Formula & Symmetry & System & Functional & Remark & Result \\
\hline
Cu5Mn & P2/m, no. 10 & uniaxial [001] strain of +2.25% & MACE-MPA-0 (machine-learned potential) & - & strain energy E_s 3.751 meV atom⁻¹; applied uniaxial stress (σ > 0 for tension) 4.278 GPa \\
InGaO3 & R32 & -1% biaxial strain in the (0001) plane & PET-MAD-S 1.6 (machine-learned potential) & - & strain energy E_s 2.838 meV atom⁻¹; mean in-plane stress (negative in compression) -4.129 GPa \\
In2TeS & Ima2 & +4.5% shear strain between [100] and [010] & PBE & - & strain energy E_s 1.829 meV atom⁻¹; shear stress component 0.425 GPa \\
Ge9Si3Sn4 & P3m1, no. 156 & uniaxial [0001] strain of +3% & PW91 & - & strain energy E_s 8.356 meV atom⁻¹; applied uniaxial stress (σ > 0 for tension) 3.250 GPa \\
AlAsInP & R3m, no. 160 & (0001) plane strained biaxially by +2% & GFN1-xTB (tight binding) & - & strain energy E_s 6.584 meV atom⁻¹; mean in-plane stress (negative in compression) 2.202 GPa \\
kesterite copper zinc germanium selenide & - & (100) plane strained biaxially by -3% & CHGNet 0.3.0 (machine-learned potential) & - & strain energy E_s 3.288 meV atom⁻¹; mean in-plane stress (negative in compression) -0.829 GPa \\
cubic spinel germanium nitride & - & (001)-plane biaxial strain: +1.5%, cell clamped out of plane & PBEsol & - & strain energy E_s 7.226 meV atom⁻¹; mean in-plane stress (negative in compression) 7.438 GPa \\
LiCuZr4Sb6 & I-42m & -2% uniaxial strain along [110] & PBEsol & doubtful & strain energy E_s 1.753 meV atom⁻¹ \\
GaAlN2 & P3m1 & +2% biaxial strain in the (0001) plane & PBE & - & strain energy E_s 11.20 meV atom⁻¹; mean in-plane stress (negative in compression) 7.872 GPa \\
MgS2 & R-3m & +1.5% shear strain between [0001] and [1-100] & PET-OMAD-S (machine-learned potential) & - & strain energy E_s 0.357 meV atom⁻¹; shear stress component 0.383 GPa \\
Au2P2Pb & Cmcm, no. 63 & (001) plane strained biaxially by -1.5% & PET-OMAD-S (machine-learned potential) & - & strain energy E_s 5.346 meV atom⁻¹; mean in-plane stress (negative in compression) -2.823 GPa \\
As2Ge2Te5 & P-3m1, no. 164 & uniaxial [11-20] strain of +1.5% & LDA & - & strain energy E_s 1.421 meV atom⁻¹; applied uniaxial stress (σ > 0 for tension) 1.183 GPa \\